Au3BrSe2Tl2 [C2/m]
functional: r2SCAN+rVV10
net spin moment: 0.00 μB/atom

silver tetrachloroaurate (AgAuCl4) [P2_1/c]
functional: r²SCAN
net spin moment: 0.00 μB/atom